Calculated properties

ordered W0.5Mo0.5S3 (P4/mmm, no. 123), P = 4 GPa by LAK (remark: doubtful) => DOS within ~0.2 eV of EF 0.561 states/eV per atom